crystal	system	method	remark	result
the reaction SiH3CH3* → CH3* + SiH3* on Co/Si-terminated CoSi(100) precovered with 13.7 Si per nm²	1.17 nm² cell	rev-vdW-DF2	not checked against measurements	ΔE_rxn (species adsorbed separately) -1.10 eV
splitting of chemisorbed AlHCl into adsorbed AlH and a chlorine adatom on Al-terminated Ni2Al3(10-11)	-	rev-vdW-DF2	this method puts whole depositions too far uphill	ΔE_rxn (species adsorbed separately) -0.32 eV
scission of surface-bound SiH3N(CH3)2 into surface-bound N(CH3)2 and SiH3 on Mo(111)	-	rev-vdW-DF2	not checked against measurements	ΔE_rxn (species adsorbed separately) -1.42 eV
Si0.5Ge0.5(100)-(2×1), with one Cl on each dimer atom	etch step (*Si)GeCl3 + *Ge-Cl → *Si + *Ge + GeCl4(g) (GeCl4 leaving, with a neighbour's Cl; once the site has reacted with 2 Cl2), at the Ge that starts bonded to Cl at 2.18, Cl at 2.18, Cl at 2.19, Cl at 2.78 and Si at 2.53 Å, whose 2.53 Å bond breaks, 1.22 nm² cell	HSE06-D3(BJ)//r2SCAN+rVV10	not checked against measurements; includes the strain of a crowded layer; may include the relief of strain in an etched pit; one random arrangement of the alloy	E(adsorbed products) − E(reactants), before desorption -0.72 eV
reaction Hf(N(CH3)2)4(NH3)* → Hf(N(CH3)2)3(NH3)* + N(CH3)2* on Hf/N-terminated HfN(100)	-	r2SCAN+rVV10//rev-vdW-DF2	this method puts whole depositions too far uphill	ΔE_rxn (species adsorbed separately) -0.47 eV
amorphous organosilicate dielectric (SiCOH) averaging 0.33 methyl groups per silicon atom (simulated as Si30C10O55H30)	reaction Si-CH3 + H2S → Si-SH + CH4 of one molecule with one Si-CH3 bond, at one 1.83 Å bond picked as typical, with the attacked Si bonded to 3 O and 1 C, and the leaving C to 3 H and 1 Si at angles of 110°, 111° and 112° to the bond	r2SCAN on r2SCAN+rVV10 geometries	the same calculation in r2SCAN+rVV10 missed its lab check on reaction energies; the glass is a bond-switching model	reaction energy (relative to the gas-phase molecule and pristine glass, by-product in the gas phase, negative if exothermic) -0.58 eV
surface reaction CH3CHCH2N(CH3)CH3* → CH3N(CH3)CH2CHCH2* + H* over θ-CuAl2(101) (Al/Cu termination)	-	optB88-vdW//rev-vdW-DF2	not checked against measurements	ΔE_rxn (species adsorbed separately) 0.33 eV
the reaction Mo(NH3)P(PF3)4* → Mo(NH3)(PF3)4* + P* on Mo/N-terminated β-Mo2N(001)	-	RPBE//rev-vdW-DF2	this method puts whole depositions too far uphill	ΔE_rxn (species adsorbed separately) 0.20 eV